r2SCAN gives Cs2TlGaCl6 (space group Fm-3m) (remark: without LO-TO splitting) a highest Γ-point phonon frequency of 291 cm-1.
r2SCAN gives K4SiCN4 (space group C2/m) an a-axis length of 12.12 Å, a b-axis lattice constant of 5.774 Å, a c-axis lattice parameter of 5.752 Å, a density of 2.097 g/cm^3, a mean NN distance of 1.953 Å and a β angle of the conventional unit cell of 96.54 deg.
HSE06 predicts that Au4CaSr3P4 (space group C2/m) has a volume per atom of 22.5 Å³/atom.
r2SCAN+D3(BJ)-ATM predicts that WNbSiN (space group Pmm2) has a ΔHf of -0.30 eV/atom.
r2SCAN predicts that SiSSe (space group I2_12_12_1) has a bulk elastic modulus of 27 GPa.
GFN1-xTB (tight binding) gives Ga4AlP4As (space group Imm2) (-0.8% biaxial strain in the (010) plane) a strain energy of 1.230 meV per atom and a half-trace of the in-plane stress tensor (compression negative) of -1.108 GPa.
HSEsol gives Hf2Ti2C (space group P-3m1) a c33 of 257.9 GPa, a c44 of 77.05 GPa, a νH of 0.222, an aggregate compressional wave velocity VP of 5.328 km s⁻¹, a polycrystalline transverse sound velocity of 3.187 km s⁻¹ and a Debye temperature from elastic wave velocities of 411.0 K.
Stillinger-Weber (force field) predicts that Hg2Zn2SeTe3 (space group P3m1) has a bulk elastic modulus of 49 GPa.